* free-standing HfO2 slab (parent phase: polar orthorhombic Pca21, orientation: (011), cation layers: 8), polar axis along c, 1 HCl adsorbed on each surface per 37 Å² cell: r²SCAN+rVV10 (remark: not checked against measurements) bulk energy of the parent phase with respect to monoclinic P21/c bulk 44.8 meV per cation